First-principles data

Compound & Space group & Case & Method & Result \\
\hline
Fe8Pt & I4/mmm & (110) surface, ending in Fe2Pt over 3 Fe & r2SCAN & work function 4.95 eV \\
BaSrAuAs & F$\bar{4}$3m, No. 216 & (111) surface plane, terminated by a half layer of Au, with Sr beneath, from the bulk band edges & HSE06 & electron affinity 2.52 eV \\
SrGa2As2 & P2/m & (001) surface, ending in SrGa over As, from the bulk band edges & HSE06 & ionization potential 3.44 eV \\
CH$_{3}$O$_{3}$PPb & R$\bar{3}$, No. 148 & (11$\bar{2}$0) surface plane, H-terminated, with a half layer of H and C beneath & r2SCAN+rVV10 & calculated gap at face 4.60 eV \\